VNbO4 (space group Cm) / PBEsol / net moment: 0.29 μB per atom
triclinic YGeVO5 (space group P-1) / PBE+U / net moment: 0.25 μB per atom
trigonal W2MoReSe8 (space group P3m1) / PBE / net moment: 0.03 μB per atom
trigonal TaMo3S5Se3 (space group P3m1), (0001) in-plane biaxial strain of +3%, no out-of-plane cell relaxation / r2SCAN+D3(BJ) (remark: doubtful) / net moment: 0.06 μB per atom